Simulation summary

tetragonal lead titanate, nitrogen interstitial (Nᵢ)
functional: HSE
remark: a lower state may be missing; this method missed its lab check on levels
zero-phonon transition energy for hole capture by the q = -1 defect: 1.62 eV
relaxation energy E_rel (hole capture, initial charge -1): 0.90 eV
average phonon energy for hole capture in charge state -1: 74 meV
lower bound on the Huang–Rhys factor S for hole capture in charge state -1: 12.2
classical activation energy for non-radiative capture of a hole by the defect with charge -1: 0.14 eV
photoluminescence peak energy for radiative recombination of a valence-band hole with the defect in charge state -1: 0.71 eV

gas-phase dissociative ionization e⁻ + RhCp(SMe2) → Rh(SMe2) + Cp⁺ + 2 e⁻
functional: PBE0-D3(BJ)//ωB97X-D3(BJ)
remark: not checked against measurements; a ground state's spin is unsure
minimum energy thermochemically required for the reaction at 0 K: 11.38 eV

amorphous SiO2 with 4.1 OH per nm², carrying the product of O-H* + Mo(PhEt)2 → O-Mo(PhEt)(PhEt·H)*, reaction Mo(PhEt)(PhEt·H)* + H2 → MoH(PhEt)* + PhEt·H2, 1.45 nm² cell, gas at 10 Pa
functional: transition-state theory on ωB97M-V//r2SCAN+rVV10
remark: not checked against measurements; a lower path may exist; one patch of a glass that a learned potential made; the precursor's own reaction is doubtful; the slab has a lower form; with estimated vibrations
Arrhenius activation energy referenced to the adsorbed state at 250 °C: 1.03 eV
log10 k_fwd (k_fwd in s⁻¹, adsorbed reactant) at 250 °C: 1.3
decadic logarithm of the reverse reaction rate constant, k in s⁻¹, at 250 °C: 9.7
base-10 logarithm of the reactive sticking coefficient, 250 °C: -13.1

non-crystalline Si₃N₄, reaction Si-N + NH3 → Si-NH2 + H-N of one molecule with one Si-N bond, at one 1.8 Å bond picked for a low transition state, with the attacked Si bonded to 4 N, and the leaving N to 3 Si at angles of 114° and 115° to the bond
functional: r2SCAN on r2SCAN+rVV10 geometries
remark: barely checked against measurements; a learned potential made the glass; other bonds change too; probably about 0.2 eV too low, to judge by coupled cluster on molecules; includes the molecule's move from another atom, where it may react more easily; the attacked bond doesn't fully break
ΔE‡ relative to the molecule's lowest minimum beside the bond: 1.66 eV

a-InGaO (In:Ga = 1:1), O atom (neighbours Ga at 1.84 Å (which has 4 O), Ga at 1.86 Å (4 O), In at 2.17 Å (5 O)), defect-free, quenched sample 3, 1 eV broadening, energy scale calibrated to ZnO's measured peak
functional: r2SCAN with half a core hole
remark: not checked against measurements; a learned potential made the glass
X-ray absorption cross-section σ at O K-edge peak 1 of 2: 1.22 Mb
O K-edge absorption cross section at the 2nd of 2 peaks: 0.98 Mb

4H-silicon carbide (P6₃mc), rhodium interstitial (Rhᵢ), net spin 2 μB at charge +1 and 1 μB at charge 0, in a metastable form at charge +1
functional: DD-r2SCAN
remark: such values missed their lab check
energy released on relaxing charge state +1 from the equilibrium geometry of charge state 0 to its own: 0.48 eV
Huang–Rhys factor for lattice relaxation after the charge-state change 0 → +1, evaluated in charge state +1: 19
effective phonon energy ħΩ in charge state +1, along the +1/0 configuration coordinate: 21 meV
energy released on relaxing charge state 0 from the equilibrium geometry of charge state +1 to its own: 0.74 eV
Huang–Rhys factor for lattice relaxation after the charge-state change +1 → 0, evaluated in charge state 0: 17
effective phonon energy ħΩ in charge state 0, along the +1/0 configuration coordinate: 41 meV

a-InZnO (In:Zn = 1:3), O atom (bonded to 1 In and 3 Zn; 3.15 Å from the defect) at interstitial H (charge +1; as a hydroxyl; nearest metals Zn at 2.4 Å, Zn at 2.5 Å, Zn at 2.5 Å, Zn at 2.5 Å and In at 2.6 Å)
functional: HSE06 on r2SCAN geometries
remark: such values missed their lab check; a learned potential made the glass
electric quadrupole coupling constant C_Q of the O-17 nucleus: -1.65 MHz

the Σ25 (430)[001] symmetric tilt grain boundary in fcc Al
functional: r²SCAN
minimum Al-Al distance: 2.53 Å

bare Rh(111), F atom (bonded to S, and to Rh of the surface; one of 2 alike) of intact adsorbed SF4, coverage 1.01 per nm²
functional: PBEsol ΔSCF on r2SCAN+rVV10 geometries
remark: not checked against measurements
shift in fluorine 1s binding energy, referred to the vacuum level by adding the adsorbate-free surface's work function, from that of S-bonded F lying 1.66 Å from its heavy neighbor in SF₄ vapor: -3.58 eV

wurtzite GaN in which Be replaces 12.5% of the cations and 4.17% of the N sites are left vacant for charge compensation, stress-free, one quasi-random Ga42Be6N46 cell, lowest unconstrained path found for polarization reversal in 48 formula units
functional: r²SCAN
remark: not checked against measurements
ferroelectric switching energy barrier: 93.8 meV per formula unit

wurtzite gallium nitride, magnesium–vacancy complex (Mg_{Ga}–V_{N}), charge +1, spin 1/2, about Cs symmetry, nucleus: Ga with 4 N at 1.93 to 1.98 Å, 3.06 Å from the atom with the most spin, mean of 2 alike, the lower in isotropic coupling's size of 2 such
functional: PBEsol on HSE06 geometries
remark: this charge is never the stable one; rough, as it's sensitive to the k-mesh; the isotropic part lacks core polarization
Fermi contact term for ⁶⁹Ga: 28.9 MHz
b(⁶⁹Ga) (axial hf term, A∥ = a + 2b): 1.94 MHz

wurtzite aluminum nitride (P6₃mc), sodium atom occupying an aluminum lattice site (Na_{Al})
functional: r²SCAN
N_unpaired (q = -1): 1
N_unpaired (q = -2): 0.0

bare monoclinic ZrO2(-111), reaction Zr* + CH3COOH(g) → Zr(CH3COO)* + H* (on O) at a top Zr atom (originally bonded to 6 O), 1.33 nm² cell
functional: HSE06-D3(BJ)//r2SCAN+rVV10
remark: not checked against measurements
ligand uptake energy (negative = exothermic): -2.75 eV

CdI2-type titanium ditelluride
functional: r2SCAN + Boltzmann transport with electron-phonon scattering
remark: this method missed its lab check on Hall coefficients for a constant mean free path; without dispersion, so weakly bound layers or chains may lie too far apart; the lattice has imaginary phonons at 295 K in one or more functionals; so anisotropic that a polycrystal's value can lie far from the mean; the functionals disagree on the Hall coefficient's sign
normal Hall coefficient at 295 K (low field along a, negative for n-type conduction): -29.9 ×10⁻¹⁰ m³/C
ordinary part of the weak-field Hall coefficient at 295 K for H//c (RH < 0 if electron-like): 8.01 ×10⁻¹⁰ m³/C
orientationally averaged weak-field ordinary Hall coefficient at 295 K: -17.2 ×10⁻¹⁰ m³/C
Hall mobility μH limited by electron-phonon scattering (T = 295 K, from orientationally averaged quantities): 16 cm²/(V s)

TiAl3 (I4/mmm), O migration by the interstitial mechanism, in the fastest direction, nearly isotropic, under 1 bar of O2, as if the solution stayed dilute and no compound formed
functional: r2SCAN + harmonic transition-state theory
remark: not checked against measurements; beyond the dilute limit, so only a formal value
base-10 logarithm of the permeability in atoms per meter per second at 100 °C: 43.8
base-10 logarithm of the permeability in atoms per meter per second at 400 °C: 32.2
base-10 logarithm of the permeability in atoms per meter per second at 800 °C: 27.1

diamond cubic Si (Fd-3m), vanadium (V, which isn't a vacancy) on Si's site, in its lowest form at each charge
functional: HSE
isotropic elastic dipole in charge state -1 with the Fermi level at the VBM (positive for lattice expansion): 4.2 eV